Calculated properties

[HSE06] diamond cubic Si in Fd-3m, Au on Si's site next to B on Si's site, charge 0, spin 1, about C1 symmetry, nucleus: Si with 3 Si at 2.34 to 2.38 Å and 1 Au at 2.48 Å, 4.06 Å from the atom with the most spin (remark: the ground state is unsure): atomic spin population (Voronoi partitioning) = 0.208 electrons, PAW-sphere s spin population of the atom = 0.013 electrons, integrated p spin density inside the atomic PAW sphere = 0.072 electrons, integrated d spin density inside the atomic PAW sphere = 0.003 electrons